[harmonic transition-state theory on RPBE//rev-vdW-DF2] decomposition Mo((CH3)3CN)2(N(CH3)2)2(a) → Mo((CH3)3CN)2(N(CH3)2)(a) + N(CH3)2(a) on pre-covered Mo(110), 5.7 CH3 nm⁻², 1.75 nm² cell (remark: the saddle has no imaginary mode on a rigid slab; getting through the layer probably has a higher barrier; may be too fast, as any rise to the separated fragments isn't counted; the reactant is unbound in this method, so this means little): log10 of the forward rate constant in s⁻¹ (200 °C) = -40.1, log10 of the forward rate constant in s⁻¹ (300 °C) = -32.2, log10 of the forward rate constant in s⁻¹ (400 °C) = -26.6